Calculated properties

α-cristobalite SiO2(101) with 4.9 single silanols per nm², etch step (*O)2HfF2 + HF(g) → (*O)HfF3 + *OH (HF breaking the Hf-O back bond; once the site has reacted with 1 HF; Hf in place of the reacting Si atom; the site also has a dative bond to *OH), 1.63 nm² cell / HSE06-D3(BJ)//r2SCAN+rVV10 (remark: not checked against measurements) / adsorption energy before reaction (negative if bound) -0.58 eV / reaction energy (from the separated reactants to the product) -0.44 eV
clean Si(001)-2×1 with a single Sb atom immediately beneath the site, reaction SiH3CH3(g) → SiH2CH3* + H* (dissociative adsorption) at the two atoms of one dimer (bare Si and bare Si), 2.36 nm² surface cell / HSE06-D3(BJ)//r2SCAN+rVV10 (remark: not checked against measurements; its electronic state is in doubt) / adsorption energy before reaction (negative if bound) -0.74 eV / reaction energy (from the separated reactants to the product) -2.30 eV
otherwise H-covered Ge(001)-2×1, reaction SiHCl3(g) → SiHCl2* + Cl* (dissociative adsorption) at the two atoms of one dimer (bare Ge and bare Ge), 2.56 nm² cell / rev-vdW-DF2//r2SCAN+rVV10 (remark: not checked against measurements) / adsorption energy before reaction (negative if bound) -0.35 eV / reaction energy (from the separated reactants to the product) -1.32 eV
clean, stepped (001) surface of silicon (2×1, SB steps, rebonded edge), reaction GeH4(g) → GeH3* + H* (dissociative adsorption) at two neighbouring rebonded atoms at a step's foot (bare Si and bare Si), 4.73 nm² surface cell / HSE06-D3(BJ)//r2SCAN+rVV10 (remark: not checked against measurements; other bonds change too; the steps were kept buckled, though a level form with spins is lower in some methods) / adsorption energy before reaction (negative if bound) -0.69 eV
hydroxylated (0001) slab of hexagonal La$_{2}$O$_{3}$ bearing 10.0 OH per square nanometer of surface, reaction O-H* + Hf(NEtMe)4 → O-Hf(NEtMe)3* + HNEtMe (first ligand exchange), 1.20 nm² surface cell / ωB97M-V//r2SCAN+rVV10 (remark: not checked against measurements) / adsorption energy before reaction (negative if bound) -2.07 eV / reaction energy (from the separated reactants to the separated products) -2.43 eV / reaction energy (from the separated reactants to the separated products, at the best site found) -2.59 eV / reaction energy (from the separated reactants to the adsorbed products, before desorption) -2.84 eV / desorption energy of the gaseous product 0.41 eV
(100) surface of Si$_{0.5}$Ge$_{0.5}$ in the 2×1 reconstruction with one H at each end of every dimer, etch step (*Ge)2Si(OH)2 + H2O(g) → (*Ge)Si(OH)3 + *GeH (H2O breaking the Si-Ge back bond; once the site has reacted with 1 H2O), Si site with initial bond lengths Si-O 1.64, 1.65 Å and Si-Ge 2.38, 2.39 Å, breaking the 2.38 Å bond, 1.22 nm² cell / HSE06-D3(BJ)//r2SCAN+rVV10 (remark: not checked against measurements; one random arrangement of the alloy) / adsorption energy before reaction (negative if bound) -0.47 eV / reaction energy (from the separated reactants to the product) -0.61 eV
clean Si$_{0.75}$Ge$_{0.25}$(001)-(2×1) surface, pseudomorphically strained to Si (−1.0% strain), reaction Si2H6(g) → Si2H5* + H* (dissociative adsorption) at the two atoms of one dimer (bare Ge and bare Ge), 2.36 nm² surface cell / HSE06-D3(BJ)//r2SCAN+rVV10 (remark: not checked against measurements; one random arrangement of the alloy) / adsorption energy before reaction (negative if bound) -0.75 eV / reaction energy (from the separated reactants to the product) -2.07 eV
AlN(11$\bar{2}$0) clean surface, reaction Mg(C5H5)2(g) → MgC5H5* + C5H5* (dissociative adsorption; MgC5H5 goes to the N atom and C5H5 to the Al atom) at two top atoms that surface each other across a trough (bare Al and bare N), 1.07 nm² surface cell / ωB97M-V//r2SCAN+rVV10 (remark: not checked against measurements; crowded by its periodic images) / adsorption energy before reaction (negative if bound) -2.03 eV
pristine Ru(0001) surface, reaction SiMe3(NMe2) → SiMe3* + NMe2* (dissociative adsorption), 1.01 nm² surface cell / r2SCAN+rVV10 (remark: not checked against measurements) / adsorption energy before reaction (negative if bound) -1.45 eV / reaction energy (from the separated reactants to the product) -2.01 eV
WO$_{3}$(001) (monoclinic phase, bare surface), etch step HCl(g) → Cl (on 1 W) + H (on 1 O) (HCl splitting its H-Cl bond, starting over W and O), 1.08 nm² surface cell / HSE06-D3(BJ)//r2SCAN+rVV10 (remark: not checked against measurements) / adsorption energy before reaction (negative if bound) -0.57 eV / reaction energy (from the separated reactants to the product) -0.35 eV
Si(001) 2×1 surface, H-terminated away from the reaction site, with one Ga atom immediately beneath the site, reaction Si2H6(g) → SiH3* + SiH3* (dissociative adsorption) at the two atoms of one dimer (bare Si and bare Si), 2.36 nm² surface cell / rev-vdW-DF2//r2SCAN+rVV10 (remark: not checked against measurements) / adsorption energy before reaction (negative if bound) -0.43 eV / reaction energy (from the separated reactants to the product) -1.89 eV
β-Si3N4(0001) with 6.0 NH2 and 6.0 NH per nm², reaction N-H* + SiH2I2 → N-SiH2I* + HI (first ligand exchange), 1.50 nm² cell / ωB97M-V//r2SCAN+rVV10 (remark: not checked against measurements) / adsorption energy before reaction (negative if bound) -0.69 eV / reaction energy (from the separated reactants to the separated products) -0.23 eV / reaction energy (from the separated reactants to the adsorbed products, before desorption) -1.07 eV / desorption energy of the gaseous product 0.84 eV
otherwise clean GaAs(111)A-2×2, reaction AsH3(g) + CH3* → AsH2* + CH4(g) (exchange with a surface group; the molecule's H atom bonds to the surface group's C atom, and the rest of the molecule stays on the surface) at a surface Ga atom, a neighbouring As bears H, 1.66 nm² cell / RPBE//r2SCAN+rVV10 (remark: not checked against measurements) / adsorption energy before reaction (negative if bound) 0.00 eV / reaction energy (from the separated reactants to the separated products) -0.89 eV / reaction energy (from the separated reactants to the adsorbed products, before desorption) -0.79 eV / desorption energy of the gaseous product -0.10 eV
β-ZrF$_{4}$(100) carrying one extra ZrF$_{4}$ formula unit, ligand transfer F* + HCl → Cl* + HF, which hands Cl to the added Zr atom (originally bonded to 6 F), 1.54 nm² surface cell / rev-vdW-DF2//r2SCAN+rVV10 (remark: not checked against measurements) / adsorption energy before reaction (negative if bound) -0.47 eV / reaction energy (from the separated reactants to the separated products) 0.38 eV / reaction energy (from the separated reactants to the adsorbed products, before desorption) -0.57 eV / desorption energy of the gaseous product 0.94 eV
hydroxylated m-HfO$_{2}$(001) (7.6 bridging OH nm⁻²), reaction O-H* + ZrCp(NMe2)3 → O-Zr(C5H5)(NMe2)2* + HNMe2 (first ligand exchange), 1.06 nm² surface cell / ωB97M-V//r2SCAN+rVV10 (remark: not checked against measurements) / adsorption energy before reaction (negative if bound) -1.55 eV / reaction energy (from the separated reactants to the separated products) -2.26 eV / reaction energy (from the separated reactants to the separated products, at the best site found) -2.82 eV / reaction energy (from the separated reactants to the adsorbed products, before desorption) -1.87 eV
ZnF$_{2}$(110) slab, ligand transfer F* + Hhfac → hfac* + HF, which hands hfac to a top Zn atom (originally bonded to 5 F), 1.65 nm² surface cell / rev-vdW-DF2//r2SCAN+rVV10 (remark: not checked against measurements) / adsorption energy before reaction (negative if bound) -1.00 eV / reaction energy (from the separated reactants to the separated products, in the surface's lowest form found) -0.26 eV
pristine Co(0001) surface, etch step CCl4(g) → CCl3 (on 2 Co) + Cl (on 3 Co), where the CCl3 is held only through its Cl, with no bond from its C to the surface (CCl4 breaking its C-Cl bond), 0.84 nm² surface cell / rev-vdW-DF2//r2SCAN+rVV10 (remark: not checked against measurements) / adsorption energy before reaction (negative if bound) -0.78 eV
amorphous Al2O3 with 7.2 F per nm², ligand transfer F* + SiHCl(CH3)2 → Cl* + SiHF(CH3)2, which hands Cl to a top Al atom (originally bonded to 2 O and 2 F), 1.11 nm² cell / RPBE//r2SCAN+rVV10 (remark: not checked against measurements; one patch of a glass that a learned potential made; the surface is metastable, as it has a lower form) / adsorption energy before reaction (negative if bound) -0.05 eV / reaction energy (from the separated reactants to the separated products) -0.04 eV / reaction energy (from the separated reactants to the adsorbed products, before desorption) 0.23 eV / desorption energy of the gaseous product -0.27 eV
fluorinated wurtzite ZnO(10-10), with 11.9 F per nm², ligand transfer F* + HCOOH → HCOO* + HF, which hands HCOO to a top Zn atom (originally bonded to 4 F and 1 O), 1.34 nm² cell / ωB97M-V//r2SCAN+rVV10 (remark: not checked against measurements; the surface is metastable, as it has a lower form) / adsorption energy before reaction (negative if bound) -1.12 eV / reaction energy (from the separated reactants to the separated products) -0.15 eV / reaction energy (from the separated reactants to the adsorbed products, before desorption) -0.62 eV / desorption energy of the gaseous product 0.46 eV
otherwise H-covered GaN(0001), reaction GaCl(g) + NH2* → NH(GaHCl)* (insertion in a surface bond) at a surface Ga atom, H on three top atoms in four, a neighbouring Ga bears H, 1.05 nm² cell / r2SCAN+rVV10 (remark: not checked against measurements; the surface rearranged as it relaxed) / adsorption energy before reaction (negative if bound) -2.19 eV / reaction energy (from the separated reactants to the product) -1.02 eV
amorphous InGaZnO$_{4}$ with an areal OH density of 6.9 groups/nm², reaction O-H* + WF6 → O-WF5* + HF (first ligand exchange), 1.16 nm² surface cell / HSE06-D3(BJ)//r2SCAN+rVV10 (remark: not checked against measurements; one patch of a glass that a learned potential made; other bonds change too) / adsorption energy before reaction (negative if bound) -1.72 eV / reaction energy (from the separated reactants to the separated products) -1.08 eV / reaction energy (from the separated reactants to the adsorbed products, before desorption) -1.86 eV / desorption energy of the gaseous product 0.78 eV
clean Si(001)-(2×1) surface with a nearby As atom in the nearest equivalent top site without a bond to the reaction site, reaction GeH4(g) → GeH3* + H* (dissociative adsorption) at the two atoms of one dimer (bare Si and bare Si), 2.36 nm² surface cell / HSE06-D3(BJ)//r2SCAN+rVV10 (remark: not checked against measurements) / adsorption energy before reaction (negative if bound) -0.49 eV / reaction energy (from the separated reactants to the product) -2.53 eV
otherwise H-covered 4H-SiC(0001) with bilayer steps, reaction SiH2(g) → SiH2* (addition to dangling bonds; the Si atom bridges the two sites) at two neighbouring atoms of a step's edge (bare C and bare C), 2.62 nm² cell / rev-vdW-DF2//r2SCAN+rVV10 (remark: not checked against measurements; a structure isn't fully relaxed; one of the step's bonds has already formed) / adsorption energy before reaction (negative if bound) -3.71 eV
hydroxylated bixbyite In2O3(111), with 3.4 bridging OH per nm², reaction O-H* + In(acac)3 → O-In(acac)2* + Hacac (first ligand exchange), 1.78 nm² cell / r2SCAN+rVV10 (remark: not checked against measurements) / adsorption energy before reaction (negative if bound) -2.03 eV / reaction energy (from the separated reactants to the separated products) -0.39 eV / reaction energy (from the separated reactants to the separated products, at the best site found) -1.14 eV / reaction energy (from the separated reactants to the adsorbed products, before desorption) -1.66 eV / desorption energy of the gaseous product 1.26 eV